{"formula": "In3PAsSb", "sg": "Imm2", "case": "+1.5% biaxial strain in the (100) plane", "xc": "DFT (PBE)", "d_max from Sb to its first coordination shell [angstrom]": 2.844, "(100) out-of-plane strain [%]": -0.947}
{"formula": "GaAlSb2", "sg": "Cm", "case": "+0.8% biaxial strain in the (001) plane", "xc": "DFT-LDA", "d_max from Sb to its first coordination shell [angstrom]": 2.672, "(001) out-of-plane strain [%]": -0.645}
{"formula": "GaAlPSb", "sg": "Pmm2", "case": "-2% biaxial strain in the (010) plane", "xc": "DFT (PBEsol)", "d_max from Sb to its first coordination shell [angstrom]": 2.581, "(010) out-of-plane strain [%]": 1.302}
{"formula": "Pt₂GaSb", "sg": "Pmn2₁", "case": "+1.2% biaxial strain in the (001) plane", "xc": "DFT (PBEsol)", "d_max from Sb to its first coordination shell [angstrom]": 2.839, "(001) out-of-plane strain [%]": -1.514}
{"formula": "SbGaSe₂Te", "sg": "Cm", "case": "+2% biaxial strain in the (100) plane", "xc": "PBE+D3(BJ)", "d_max from Sb to its first coordination shell [angstrom]": 3.094, "(100) out-of-plane strain [%]": -2.633}
{"formula": "SbGaS₂Te", "sg": "Imm2", "case": "at 3 GPa", "xc": "r2SCAN meta-GGA", "d_max from Sb to its first coordination shell [angstrom]": 2.816, "volume strain ε_V [%]": -11.61}
{"formula": "InGa₃Sb₄", "sg": "Pm", "case": "-1.5% uniaxial strain along [001]", "xc": "DFT (PBE)", "d_max from Sb to its first coordination shell [angstrom]": 2.850, "average lateral strain [%]": 0.400}
{"formula": "In4P2AsSb", "sg": "Pmm2", "case": "+0.75% uniaxial strain along [010]", "xc": "DFT (PBE)", "d_max from Sb to its first coordination shell [angstrom]": 2.815, "average lateral strain [%]": -0.227}
{"formula": "In₃PSb₂", "sg": "Imm2", "xc": "DFT (PBEsol)", "d_max from Sb to its first coordination shell [angstrom]": 2.824}
{"formula": "FeSbO₄", "sg": "Cmmm", "case": "+1.2% uniaxial strain along [010]", "xc": "r2SCAN meta-GGA", "d_max from Sb to its first coordination shell [angstrom]": 2.012, "average lateral strain [%]": -0.165}
{"formula": "In₄GaPSb₄", "sg": "Cm", "case": "-2% biaxial strain in the (010) plane", "xc": "DFT (PBE)", "d_max from Sb to its first coordination shell [angstrom]": 2.846, "(010) out-of-plane strain [%]": 1.435}
{"formula": "InGa₃Al₂Sb₆", "sg": "Cm", "case": "-1.6% uniaxial strain along [010]", "xc": "DFT (PBEsol)", "d_max from Sb to its first coordination shell [angstrom]": 2.788, "average lateral strain [%]": 0.398}
{"formula": "Sb4S3Te3", "sg": "C2/m", "case": "-1.5% biaxial strain in the (100) plane", "xc": "PBE+D3(BJ)", "d_max from Sb to its first coordination shell [angstrom]": 3.055, "(100) out-of-plane strain [%]": 1.451}
{"formula": "NiAg₁₁Sn₃Sb", "sg": "Pm", "case": "-3% biaxial strain in the (100) plane", "xc": "r2SCAN meta-GGA", "d_max from Sb to its first coordination shell [angstrom]": 3.544, "(100) out-of-plane strain [%]": 5.111}
{"formula": "OsSb2", "sg": "Pnnm", "case": "+2% uniaxial strain along [100]", "xc": "r2SCAN meta-GGA", "d_max from Sb to its first coordination shell [angstrom]": 3.220, "average lateral strain [%]": -0.586}
{"formula": "In₄SbBi₃", "sg": "Amm2", "case": "+1.6% uniaxial strain along [010]", "xc": "DFT (PBEsol)", "d_max from Sb to its first coordination shell [angstrom]": 3.052, "average lateral strain [%]": -0.704}
{"formula": "Al8As7Sb", "sg": "Pm", "case": "-1.2% uniaxial strain along [010]", "xc": "r2SCAN meta-GGA", "d_max from Sb to its first coordination shell [angstrom]": 2.636, "average lateral strain [%]": 0.282}
{"formula": "AuSn8Sb", "sg": "C222", "case": "at 2 GPa", "xc": "r2SCAN meta-GGA", "d_max from Sb to its first coordination shell [angstrom]": 3.168, "volume strain ε_V [%]": -3.566}
{"formula": "InGaPSb", "sg": "Pm", "case": "-1.5% uniaxial strain along [100]", "xc": "DFT (PBEsol)", "d_max from Sb to its first coordination shell [angstrom]": 2.761}
{"formula": "Al3As2Sb", "sg": "Cm", "case": "+3% biaxial strain in the (001) plane", "xc": "r2SCAN meta-GGA", "d_max from Sb to its first coordination shell [angstrom]": 2.682, "(001) out-of-plane strain [%]": -2.291}
{"formula": "Ru₃Sb₄", "sg": "C2/m", "case": "+1.5% uniaxial strain along [010]", "xc": "DFT (PBEsol)", "d_max from Sb to its first coordination shell [angstrom]": 2.808, "average lateral strain [%]": -0.625}
{"formula": "Al₂AsSb", "sg": "C222", "xc": "DFT (PBEsol)", "d_max from Sb to its first coordination shell [angstrom]": 2.660}
{"formula": "Al5PAs2Sb2", "sg": "Cm", "case": "-2.4% uniaxial strain along [001]", "xc": "DFT (PBE)", "d_max from Sb to its first coordination shell [angstrom]": 2.658, "average lateral strain [%]": 0.513}
{"formula": "BiSbSe₃", "sg": "Pnma", "case": "-3% uniaxial strain along [010]", "xc": "PBE+D3(BJ)", "d_max from Sb to its first coordination shell [angstrom]": 3.043, "average lateral strain [%]": 0.865}